First-principles data

crystal	symmetry	case	functional	remark	result
InGaZnO4	P2/m	Rh on Ga's site, with its cations ordered, net spin 2 μB at charge 0 and 1 μB at charge -1	HISS + one-dimensional multiphonon theory with HSE06 coupling	other routes probably dominate; such values missed their lab check badly, and real capture can be far faster	direct multiphonon capture cross-section at 300 K (electron capture at charge 0) 5.8e-18 cm²
OH-covered SiO2 (101) surface (α-cristobalite model) with 4.9 (Si-O)3Si-OH groups per nm²	-	etch step (*NH)(*O)2SiF + HF(g) → (*O)2SiF2···*NH2 (HF adding across the Si-N back bond; NH in place of one of the site's O neighbours), cell area 1.63 nm²	HSE06-D3(BJ)//r2SCAN+rVV10	not checked against measurements	adsorption energy before reaction (negative if bound) -0.45 eV; reaction energy (from the separated reactants to the product) -0.36 eV; reaction energy (from the separated reactants to the product, at the best site found) -0.46 eV
monoclinic HfO2	P21/c	interstitial Co, net spin 0 μB at charge -1 and 1 μB at charge -2	DD-r2SCAN	one charge is never the lowest (negative U); such values missed their lab check	vertical photoionization energy (electron release from charge -2) 2.60 eV
Si at the fcc Ir Σ5 (310)[001] symmetric tilt GB	-	X_Ir substitutional at the GB, distance to GB plane 1.8 Å, one X atom per 0.94 nm²	r²SCAN	this method missed its lab check	segregation energy from a substitutional site in bulk Ir (negative if bound) -0.89 eV
biaxially strained (−3.0%) clean Si(001)-(2×1)	-	reaction AsH3(g) → AsH2* + H* (dissociative adsorption) at the two atoms of one dimer (bare Si and bare Si), surface supercell of 2.22 nm²	RPBE//r2SCAN+rVV10	not checked against measurements	adsorption energy before reaction (negative if bound) -0.40 eV; reaction energy (from the separated reactants to the product) -1.77 eV
reaction MoH2(EtCp)2(g) + 14 HCOOH(g) → Mo(s) + 28 CO(g) + 24 H2(g)	-	-	rev-vdW-DF2	this method missed its lab check, putting depositions too far uphill	electronic reaction energy 35.53 eV; reaction free energy with each gas at 1 bar (200 °C) 4.93 eV; reaction free energy with each gas at 1 bar (300 °C) -0.18 eV; reaction free energy with each gas at 1 bar (400 °C) -5.32 eV
clean (0001) facet of Ru	-	MoCl5 adsorbed on a full inhibitor layer of (dimethylamino)trimethylsilane (bound by SiMe3(NMe2) → SiC5H14N* + ½ H2; 1.9 per nm²), at a gas pressure of 10 Pa, in a 1.57 nm² simulation cell	transition-state theory on optB88-vdW//r2SCAN+rVV10	not checked against measurements; the inhibitors move aside, over an unknown barrier; with estimated vibrations	log10 of the equilibrium fractional coverage by the intact molecule, ignoring reactions (400 °C) 0.0